First-principles data

Calculations on Rh(Me-amd)(CO)2 adsorbed on Rh(111) precovered with 23.5 B per nm² (1.57 nm² cell, Me-amd: N,N'-dimethylacetamidinate) with rev-vdW-DF2 (remark: the surface itself rearranges; an adsorbed state may be short-lived; the layer has a lower arrangement that the search missed; the search may have missed a lower arrangement of the layer) yield a shortest bond from adsorbate Rh to surface B of 1.95 Å, a shortest bond from adsorbate N to surface B of 1.47 Å, a shortest bond from adsorbate C to surface B of 1.60 Å, a shortest bond from adsorbate C to surface Rh of 2.12 Å, a shortest bond from adsorbate O to surface B of 1.41 Å and a Rh-N bond length within the adsorbate of 2.19 Å.